DFT results

Formula  Space group  Theory  Remark  Calculated band-gap energy [eV]
Sm2CN2O2  P-3m1  HSE06  doubtful  3.4